Calculations on (001)-oriented polar orthorhombic HfO$_{2}$ (space group Pca2_1) between short-circuited hafnium-terminated HfN(111) electrodes (8 cation planes thick, rock-salt HfN strained to fit the film, abrupt single-domain model, polarization counted from cubic fluorite, at the interface that the polarization points away from) with r²SCAN+rVV10 (remark: not checked against measurements; the electrode is strained by up to 5.8%) yield an interplanar distance from the film's interfacial cation layer to the nearest electrode plane of 2.93 Å, an out-of-plane buckling of the electrode's atomic layer adjacent to the film of 0.12 Å, an areal Bader charge density of the nearer half of the electrode of 5.89 e/nm², an average Bader charge of the film's outermost O atoms of -1.39 e and a z(outermost O) − z(outermost cations) in the film (z pointing outward) of 1.62 Å.
With r²SCAN+rVV10, we obtain for a short-circuited Ru(0001)/HfO$_{2}$(111)/Ru(0001) capacitor with a polar Pca2_1 film (6 cation planes thick, hcp Ru strained to fit the film, abrupt single-domain model, polarization counted from cubic fluorite, with 1/2 N added for each outermost cation at its top interface, polarized toward the top interface, at the interface that the polarization points away from) (remark: not checked against measurements) an interplanar distance from the film's interfacial cation layer to the nearest electrode plane of 2.90 Å, an out-of-plane buckling of the electrode's atomic layer adjacent to the film of 0.14 Å, an areal Bader charge density of the nearer half of the electrode of 1.36 e/nm², an average Bader charge of the film's outermost O atoms of -1.24 e and a z(outermost O) − z(outermost cations) in the film (z pointing outward) of 0.99 Å.
Calculations on a shorted capacitor of polar (Pca21) Hf0.5Zr0.5O2 (001) between Si-ended CoSi2(001) electrodes (8 cation planes thick, ordered alloy, fluorite-type CoSi2 strained to fit the film, abrupt single-domain model, polarization counted from cubic fluorite, with 1/2 O added for each outermost cation at its top interface, polarized toward the top interface, at the interface that the polarization points toward) with r²SCAN+rVV10 (remark: not checked against measurements; the electrode is strained by up to 5.1%) yield an interplanar distance from the film's interfacial cation layer to the nearest electrode plane of 2.58 Å, an out-of-plane buckling of the electrode's atomic layer adjacent to the film of 0.24 Å, an areal Bader charge density of the nearer half of the electrode of 5.93 e/nm², an average Bader charge of the film's outermost O atoms of -1.48 e and a z(outermost O) − z(outermost cations) in the film (z pointing outward) of 1.05 Å.
Calculations on a shorted capacitor of wurtzite Al0.67Sc0.33N (0001) between Mo(110) electrodes (8 cation planes thick, ordered alloy with zigzag chains of the rarer cation, bcc Mo strained to fit the film, single domain, with In in place of all the outermost cations at its top interface, polarized toward the top interface, at the interface that the polarization points toward) with r²SCAN+rVV10 (remark: not checked against measurements; an interface reacted; the film reconstructed here) yield an interplanar distance from the film's interfacial cation layer to the nearest electrode plane of 2.84 Å, an out-of-plane buckling of the electrode's atomic layer adjacent to the film of 0.35 Å, an areal Bader charge density of the nearer half of the electrode of 3.16 e/nm², an average Bader charge of the film's outermost N atoms of -1.56 e and a z(outermost N) − z(outermost cations) in the film (z pointing outward) of 1.67 Å.
With r²SCAN+rVV10, we obtain for a short-circuited Au(111)/HfO$_{2}$(111)/Au(111) capacitor with the film in the ferroelectric Pca2_1 phase (6 cation planes thick, fcc Au strained to fit the film, abrupt single-domain model, polarization counted from cubic fluorite, at the interface that the polarization points away from) (remark: not checked against measurements; the electrode is strained by up to 7.7%; an electrode reconstructed) an interplanar distance from the film's interfacial cation layer to the nearest electrode plane of 3.67 Å, an out-of-plane buckling of the electrode's atomic layer adjacent to the film of 1.26 Å, an areal Bader charge density of the nearer half of the electrode of 0.62 e/nm², an average Bader charge of the film's outermost O atoms of -1.26 e and a z(outermost O) − z(outermost cations) in the film (z pointing outward) of 1.10 Å.
Calculations on a shorted capacitor of tetragonal (P4mm) KNbO3 (001) between V(001) electrodes (16 cation planes thick, ending in NbO2 below and KO above, bcc V strained to fit the film, abrupt single-domain model, polarized away from the top interface, reached by spontaneous reversal from the opposite polarity, at the interface that the polarization points toward) with r²SCAN+rVV10 (remark: not checked against measurements; the electrode is strained by up to 5.8%) yield an interplanar distance from the film's interfacial cation layer to the nearest electrode plane of 1.92 Å, an out-of-plane buckling of the electrode's atomic layer adjacent to the film of 0.00 Å, an areal Bader charge density of the nearer half of the electrode of 4.06 e/nm², an average Bader charge of the film's outermost O atoms of -1.26 e and a z(outermost O) − z(outermost cations) in the film (z pointing outward) of -0.04 Å.
Calculations on a shorted capacitor of polar (Pca21) Hf0.5Zr0.5O2 (111) between Ir(111) electrodes (6 cation planes thick, ordered alloy, fcc Ir strained to fit the film, abrupt single-domain model, polarization counted from cubic fluorite, with 1 O added for each outermost cation at its top interface, polarized toward the top interface, at the interface that the polarization points toward) with r²SCAN+rVV10 (remark: not checked against measurements) yield an interplanar distance from the film's interfacial cation layer to the nearest electrode plane of 3.34 Å, an out-of-plane buckling of the electrode's atomic layer adjacent to the film of 0.17 Å, an areal Bader charge density of the nearer half of the electrode of 5.34 e/nm², an average Bader charge of the film's outermost O atoms of -1.06 e and a z(outermost O) − z(outermost cations) in the film (z pointing outward) of 1.59 Å.
Calculations on a shorted capacitor of polar (Pca21) HfO2 (001) between Ti-ended TiN(111) electrodes (8 cation planes thick, rock-salt TiN strained to fit the film, abrupt single-domain model, polarization counted from cubic fluorite, with 1/2 O removed and 1/2 N added for each outermost cation at its top interface, polarized toward the top interface, at the interface that the polarization points toward) with r²SCAN+rVV10 (remark: not checked against measurements; the film reconstructed here) yield an interplanar distance from the film's interfacial cation layer to the nearest electrode plane of 2.55 Å, an out-of-plane buckling of the electrode's atomic layer adjacent to the film of 0.20 Å, an areal Bader charge density of the nearer half of the electrode of 6.83 e/nm², an average Bader charge of the film's outermost N atoms of -1.79 e, an average Bader charge of the film's outermost O atoms of -1.38 e and a z(outermost N) − z(outermost cations) in the film (z pointing outward) of 1.21 Å.
With r²SCAN+rVV10, we obtain for a zero-bias junction of w-Ga$_{0.67}$Sc$_{0.33}$N(0001) with Ru-terminated RuAl(001) on both sides (8 cation planes thick, ordered alloy with zigzag chains of the rarer cation, CsCl-type RuAl strained to fit the film, single domain, at the interface that the polarization points toward) (remark: not checked against measurements; an interface reacted) an interplanar distance from the film's interfacial cation layer to the nearest electrode plane of 1.93 Å, an out-of-plane buckling of the electrode's atomic layer adjacent to the film of 0.23 Å, an areal Bader charge density of the nearer half of the electrode of -0.65 e/nm², an average Bader charge of the film's outermost N atoms of -1.59 e and a z(outermost N) − z(outermost cations) in the film (z pointing outward) of 1.71 Å.
With r²SCAN+rVV10, we obtain for a shorted capacitor of polar (Pca21) Hf0.5Zr0.5O2 (001) between Mo(110) electrodes (8 cation planes thick, ordered alloy, bcc Mo strained to fit the film, abrupt single-domain model, polarization counted from cubic fluorite, with Al in place of the metal of the electrode's first plane at its top interface, polarized toward the top interface, at the interface that the polarization points away from) (remark: not checked against measurements) an interplanar distance from the film's interfacial cation layer to the nearest electrode plane of 2.76 Å, an out-of-plane buckling of the electrode's atomic layer adjacent to the film of 0.27 Å, an areal Bader charge density of the nearer half of the electrode of 2.97 e/nm², an average Bader charge of the film's outermost O atoms of -1.25 e and a z(outermost O) − z(outermost cations) in the film (z pointing outward) of 1.46 Å.